Calculated properties

rev-vdW-DF2 predicts that SiI₂CH₂CHCH₂ on Ni-terminated delta-Ni₂Si(100) (axes b < a < c) has a d_min(C–Ni), adsorbate C to surface Ni of 2.04 angstrom, a d_min(Si–Ni), adsorbate Si to surface Ni of 2.26 angstrom, a nearest-neighbour distance from adsorbate Si to surface Si of 2.85 angstrom, a d_min(I–Ni), adsorbate I to surface Ni of 2.52 angstrom, a length of the longest C-C bond within the adsorbed species of 1.51 angstrom and a C–Si bond length in the adsorbate of 1.92 angstrom.
transition-state theory on r2SCAN+rVV10 predicts that the etch step (*O)Si(CH3)3 + HCl(g) → (*O)SiCl(CH3)2 + CH4(g) (HCl replacing CH3) on α-cristobalite SiO2(101) with 2.4 OSiMe3 and 2.4 OH per nm² (1.63 nm² cell) (remark: this method missed its lab check on barriers) has a log10 of the reaction rate per free site (s⁻¹) from the gas at 1 Torr and 25 °C of -20.4, a log10 of the reaction rate per free site (s⁻¹) from the gas at 1 Torr and 250 °C of -10.7, a log10 of the reaction rate per free site (s⁻¹) from the gas at 1 Torr and 600 °C of -5.4, a log10 of the rate constant (s⁻¹) from the adsorbed state at 25 °C of -18.2, a log10 of the rate constant (s⁻¹) from the adsorbed state at 250 °C of -5.2 and a log10 of the rate constant (s⁻¹) from the adsorbed state at 600 °C of 1.7.